First-principles data

DFT-r2SCAN predicts that Ni_Al substitutional defect at the coincidence-site interface of RuAl(110) and cubic (3C) SiC(111) with Si termination (most stable site, one solute atom per 1.64 nm², matched at 13:20 surface cells, rotated by 16.1°, SiC strained by 0.8% and -1.3%) (remark: an idealized interface, with no sites tried inside the SiC) has a minimum Ni-Si distance from the solute of 2.27 angstrom, a minimum Ni-Ru distance from the solute of 2.48 angstrom, a minimum Ni-Al distance from the solute of 2.89 angstrom, a Bader charge of solute Ni of -0.29 e, a Hirshfeld magnetic moment on the Ni solute atom of 0.01 μ_B and a Voronoi polyhedral volume of the Ni solute atom of 13.1 Å^3.